{"formula": "Pd4InSi", "sg": "Pnma", "case": "(013) face", "xc": "r²SCAN", "E_surf [J/m2]": 1.4}
{"formula": "CaAl2O4", "sg": "P21/m", "case": "(101) surface", "xc": "r2SCAN+rVV10", "E_surf [J/m2]": 1.4}
{"formula": "CdBeO2", "sg": "I-42d", "xc": "r²SCAN", "modulus of rigidity [GPa]": 61, "modulus of elasticity [GPa]": 162}
{"formula": "InAl2P3", "sg": "Cc", "xc": "r²SCAN", "clamped-ion permittivity ε∞ computed with the r2SCAN functional": 8.01}